Calculated properties

formula	space group	system	method	calculated band gap [eV]	lab value
CdS2Zn	P63mc, hexagonal	under biaxial strain of +1% in the (10-10) plane	PBE0@PBE	3.07	-
wurtzite zinc oxide	-	-	HSE06@PBE	2.68	band gap = 3.2 eV (wurtzite)